We ran r²SCAN on Ac5O4(TeO3)2I3 in C2/m and found that its volume is 22.6 Å³ per atom.
We ran r²SCAN on La2Fe3Co in R-3m and found that its net moment is 1.21 μB per atom.
When Ag3Sn2Si3P6 in I-43m is calculated with r²SCAN, the distance to the next valence band is 1.16 eV.
When ThICl3 in C2/m is calculated with r²SCAN+rVV10, the electrons per atom (filled shells, Th 6d) is 2.1, the electrons per atom (filled shells, Th 5f) is 0.6, the band centre from the valence band top (filled shells, Th 5f) is -1.77 eV, the electrons per atom (filled shells, I 5p) is 5.2, the band centre from the valence band top (filled shells, I 5p) is -1.14 eV and the electrons per atom (filled shells, Cl 3p) is 5.3.
When La2NiC4 in Ibam is calculated with r²SCAN, the states at the Fermi level per eV per atom of its element (La 5d) is 0.31, the states at the Fermi level per eV per atom of its element (La 4f) is 0.063, the states at the Fermi level per eV per atom of its element (Ni 3d) is 0.38 and the states at the Fermi level per eV per atom of its element (C 2p) is 0.14.
When Pr2AuP3 in Pnma is calculated with HSE (remark: 4f levels left out), the calculated band gap is 0.00 eV.
We ran r²SCAN on praseodymium(III) formate in R3m and found that its elastic constant (C11) is 131 GPa, its elastic constant (C12) is 67.2 GPa, its elastic constant (C13) is 52.3 GPa, its elastic constant (C33) is 125 GPa, its elastic constant (C44) is 31.2 GPa and its elastic constant (C14) is -9.6 GPa.
When Ni4Rh3 in I4/mmm is calculated with r²SCAN, the plasma frequency is 6.36 eV, the rms Fermi velocity is 4.39 ×10⁵ m/s, the resistivity times mean free path is 5.98 ×10⁻¹⁶ Ω m², the lowest plasma frequency is 5.01 eV, the highest plasma frequency is 6.94 eV and the resistivity times mean free path along best axis is 4.96 ×10⁻¹⁶ Ω m².
We ran r²SCAN+rVV10 on C16H13BrOS in Cc and found that its distance to the next valence band is 0.16 eV.
When C12H10Co2O11S2 in C2/c is calculated with r²SCAN+rVV10, the bulk modulus is 41 GPa.
When La3Cu4Zn2 in C2/m is calculated with r²SCAN, the width of hyperbolic range is 0.00 eV and the mean interband ε2 from 800 to 2500 nm is 49.
We ran r²SCAN on Rh2MnSi in P4/mmm and found that its mean Bader basin volume (Rh) is 16.5 Å³, its mean Bader basin volume (Mn) is 11.4 Å³ and its mean Bader basin volume (Si) is 8.9 Å³.
We ran r²SCAN on VPt3 in Pm-3m and found that its colour CIELAB (L*) is 83, its colour CIELAB (a*) is -2, its colour CIELAB (b*) is -6 and its colour CIELAB (C*) is 6.
We ran r²SCAN with spin–orbit coupling on Mn2GaC MAX phase in P6_3/mmc and found that its magnetic anisotropy constant is -0.45 MJ/m³ and its magnetic anisotropy energy is -0.064 meV per magnetic atom.
When Mg2CuAu4In in R-3m is calculated with r²SCAN, the states at the Fermi level per eV per atom of its element (Cu 3d) is 0.088, the states at the Fermi level per eV per atom of its element (Au 5d) is 0.058, the states at the Fermi level per eV per atom of its element (In 5s) is 0.10 and the states at the Fermi level per eV per atom of its element (In 5p) is 0.44.
When Sr2InPuS5 in Cmc2_1 is calculated with r²SCAN+rVV10, the volume is 24.5 Å³ per atom.